Calculated properties

| compound | space group | system | method | remark | mean electron effective mass [m_e] |
|---|---|---|---|---|---|
| ordered W0.5Mo0.5S2 | P-6m2 | +2.4% biaxial strain parallel to (0001) | PBEsol+SOC | - | 0.61 |
| NaZnCO3F | P-6m2 | - | r²SCAN | - | 0.45 |
| AlB2N3 | P6_3/mmc | at 1.5 gigapascals | PBE+D3(BJ) | - | 0.62 |
| In2YAlN4 | Ama2 | - | mBJ | - | 0.22 |
| CsCdP3O6 | R3 | - | mBJ | - | 1.13 |
| YNbO4 | I-4m2 | - | GGA-PBEsol | doubtful | 0.46 |
| Cd5Zn2SSe6 | R3m | - | GGA-PBE | - | 0.09 |
| kyawthuite (BiSbO4) | C2/c | - | PBE+D3(BJ) | - | 0.72 |
| tetragonal BiOI | P4/nmm | - | r²SCAN+D3(BJ) | - | 0.30 |
| ordered Hg0.375Zn0.625S | Pm | under uniaxial strain of +1% in the [010] direction | LDA | - | 0.11 |
| Ga2Al2B3As7 | I-4m2 | under uniaxial strain of +1.2% in the [100] direction | GGA-PBEsol | - | 0.30 |
| Mg3WO6 | R-3 | - | r²SCAN | doubtful | 2.15 |
| Ga4Al2P3As3 | P3m1 | -1% uniaxial strain along [11-20] | r²SCAN+D3(BJ) | doubtful | 0.29 |
| LuYTa2O8 | P2 | - | GGA-PBE | - | 2.09 |
| ordered Sc0.5In0.25Al0.25N | Pmmm | -1.5% biaxial strain parallel to (001) | GGA-PBEsol | - | 0.26 |
| ordered MoSe0.25Te1.75 | P3m1 | - | GLLB-SC | - | 0.78 |